Experiment gives Mg3N2 (Ia-3) a cohesive energy of 442.96 kcal/mol (enthalpy of atomisation at 298.15 K) and a density of 2.71 g/cm³ (specific gravity).
Q: What does r2SCAN give for anti-B-sesquioxide-type trimagnesium dinitride?
A: The E_above_hull is 92 meV/atom, the E$_{coh}$ per atom is 3.77 eV/atom and the ρ$_{calc}$ is 2.91 g/cm3.